With r2SCAN meta-GGA, we obtain for an iron substitutional on cobalt in Al1 Co1 Cu1 Ta1 (P4mm, tetragonal) (site fraction 1/8) a mean density of states in a window of roughly ±0.4 eV centred on E_F of 0.595 states/eV per atom.

Calculations on Nb substituting for U (next to 2 Fe and 12 Si) in U3Fe2Si7 (P2/m) (1 in 6) with DFT (PBEsol) yield a mean density of states in a window of roughly ±0.4 eV centred on E_F of 1.264 states/eV per atom, a near-E_F spin polarization of 42.24 %, a net spin magnetic moment per cell of 6.248 μB and a largest local magnetic moment (spin contribution) of 1.400 μB.

With HSE06 hybrid DFT, we obtain for an oxygen substitutional on carbon (next to 2 Cr, 1 Hf and 3 Ti) in C4 Cr1 Hf1 Ti2 (P-1, triclinic) (site fraction 1/16) a mean density of states in a window of roughly ±0.4 eV centred on E_F of 0.174 states/eV per atom, a near-E_F spin polarization of 39.95 %, a net spin magnetic moment per cell of 8.3 μB and a largest local magnetic moment (spin contribution) of 2.256 μB.

Calculations on Al3 Hf2 Pd1 (P63/mmc, hexagonal) with DFT (PBEsol) yield a mean density of states in a window of roughly ±0.4 eV centred on E_F of 0.787 states/eV per atom.

With DFT (PBEsol), we obtain for a neutral chromium vacancy in Cr4 Sc1 W1 (F-43m, cubic) (24-atom supercell) a mean density of states in a window of roughly ±0.4 eV centred on E_F of 0.839 states/eV per atom.

Calculations on a neutral Zn-on-Ge antisite (5-fold site) in Sr2ZnGa4Ge3 (P-4m2) (30-atom cell) with DFT (PBEsol) yield a mean density of states in a window of roughly ±0.4 eV centred on E_F of 0.320 states/eV per atom.

With DFT (PBEsol), we obtain for As2 Cu2 Zr1 (P-3m1, trigonal) a mean density of states in a window of roughly ±0.4 eV centred on E_F of 0.214 states/eV per atom.

With vdW-DF-cx, we obtain for CoSi4 (P3121) a mean density of states in a window of roughly ±0.4 eV centred on E_F of 0.232 states/eV per atom.

Calculations on a cobalt substitutional on manganese in Cu2 Ga1 Mn1 (Fm-3m, cubic) (site fraction 1/8) with DFT (PBEsol) yield a mean density of states in a window of roughly ±0.4 eV centred on E_F of 0.453 states/eV per atom, a near-E_F spin polarization of -26.46 %, a net spin magnetic moment per cell of 25.95 μB and a largest local magnetic moment (spin contribution) of 3.479 μB.

Calculations on an indium substitutional on aluminum in Al1 C2 Nb4 (Cmcm, orthorhombic) (site fraction 1/4) with r2SCAN meta-GGA yield a mean density of states in a window of roughly ±0.4 eV centred on E_F of 0.418 states/eV per atom.

Calculations on a neutral cobalt vacancy (next to 10 Co and 2 Cu) in Co8 Cu1 (I4/mmm, tetragonal) (27-atom supercell) with DFT (PBEsol) yield a mean density of states in a window of roughly ±0.4 eV centred on E_F of 1.090 states/eV per atom, a near-E_F spin polarization of -60.10 %, a net spin magnetic moment per cell of 36.68 μB and a largest local magnetic moment (spin contribution) of 1.727 μB.

With r2SCAN+D3(BJ), we obtain for a lead substitutional on tantalum in S2 Ta1 (R-3m, rhombohedral) (site fraction 1/8) a mean density of states in a window of roughly ±0.4 eV centred on E_F of 0.441 states/eV per atom.